Calculated properties

rVV10 predicts that SnVTa [No. 74] has an average DOS within approximately ±0.2 eV of the Fermi level of 0.780 states/eV per atom.
GGA-PBEsol predicts that Mg$_{2}$Cs$_{2}$PAs [No. 99] has a lowest zone-center optical phonon frequency (negative if imaginary) of 58.32 cm^-1.